First-principles data

compound; symmetry; theory; atomic volume [Å³/atom]
Zn2Al2Se5; C2; HSEsol; 23.4